Ta6Zn7 (space group R-3m), (10-11) surface, 12.8 Å film
functional: r2SCAN+SOC
average DOS within approximately ±0.2 eV of the Fermi level: 0.666 states/eV per atom

tetragonal CaY2Ru intermetallic (space group P4/mmm, tetragonal)
functional: LDA
average DOS within approximately ±0.2 eV of the Fermi level: 0.777 states/eV per atom